First-principles data

Formula; Space group; System; Method; Electronic density of states near the Fermi level (within about 0.4 eV) [states/eV per atom]
La3AlN; R-3m; As substituting for N, 1 in 7; DFT (PBEsol); 0.621
tetragonal YNb2Pd9; I4/mmm; -; HSEsol; 0.285